[r2SCAN] amorphous In-Zn oxide (In:Zn = 2:1), In atom (bonded to 6 O; 3.04 Å from the defect) at an O vacancy holding one H (charge -1; as H on metal; the missing O was bonded to 3 In; nearest metals In at 1.8 Å, In at 2.1 Å, In at 2.7 Å, In at 3.5 Å and In at 3.6 Å) (remark: not checked against measurements; a learned potential made the glass; it may ionize in a larger cell; metals trap two of the electrons, and in HSE06 such forms are almost never as stable as charge +1; without the cell's charged background, about 0.2 eV higher per unit of positive charge; with the core hole its sign may differ): initial-state ΔBE(In 1s) vs. the In mean in the defect-free film = 0.21 eV, defect-induced initial-state shift in the In 1s binding energy of the same atom = 0.37 eV
[HSE06] GaN, N vacancy adjacent to Ca on the Ga site (V_{N}–Ca_{Ga}), charge +1, spin 1/2, about Cs symmetry, nucleus: Ca with 3 N at 2.21 to 2.25 Å, part of the defect, 3.21 Å from the atom with the most spin (remark: the isotropic part lacks core polarization): smallest-magnitude principal value of the ⁴³Ca hyperfine tensor = -35.3 MHz, ⁴³Ca hyperfine tensor eigenvalue of intermediate absolute value = -35.5 MHz, Ca-43 hyperfine principal value with the largest modulus = -51.4 MHz
[transition-state theory with Eckart tunneling on ωB97M-V//ωB97X-D3(BJ)] the gas-phase abstraction W(CH3)6 + NH2 → W(CH2)(CH3)5 + NH3 (remark: not checked against measurements): log10(k∞/cm³ molecule⁻¹ s⁻¹) at 100 °C = -15.4, log10(k∞/cm³ molecule⁻¹ s⁻¹) at 200 °C = -15.0, log10(k∞/cm³ molecule⁻¹ s⁻¹) at 300 °C = -14.7, log10(k∞/cm³ molecule⁻¹ s⁻¹) at 400 °C = -14.4
[RPBE//rev-vdW-DF2] the reaction Al(Me-amd)I* → AlI* + Me-amd* on Al/Cu-terminated θ-CuAl2(101), Me-amd: N,N'-dimethylacetamidinate: barrier height from the adsorbed reactant to the transition state = 0.93 eV
[transition-state theory on HSE06-D3(BJ)//r2SCAN+rVV10] InF3(01-12), ligand transfer F* + HI → I* + HF, which hands I to a top In atom (originally bonded to 6 F), 1.17 nm^2 surface supercell (remark: r2SCAN+rVV10 missed its lab check on barriers): log10 of the reaction rate per free site (s⁻¹) from the gas at 1 Torr and 350 °C = 4.4, log10 of the rate constant (s⁻¹) from the adsorbed state at 150 °C = 10.7, log10 of the rate constant (s⁻¹) from the adsorbed state at 250 °C = 11.1, log10 of the rate constant (s⁻¹) from the adsorbed state at 350 °C = 11.4
[r2SCAN] Cl_i defect in amorphous Ga-Zn oxide, cation ratio Ga:Zn = 2:1, Fermi level at the conduction band edge, relative to ½Cl2 (remark: a learned potential made the glass; not checked against measurements): standard deviation of the formation energy over sites, charge state -1 = 0.48 eV
[HISS] H_i defect in amorphous Ga-Zn oxide, cation ratio Ga:Zn = 1:1, simulation cell of 162 atoms, sample ID 5 (remark: a learned potential made the glass; the activation energy is too high, to judge by measurements): long-range diffusion barrier relative to the most stable site, q = +1 = 1.11 eV
[HSE06] ZnInGaO4 [R3m], Ca on Ga's site, with the pure elements as reservoirs (remark: a lower state may be missing; not checked against measurements): E_form at the VBM (q = +1) = 0.74 eV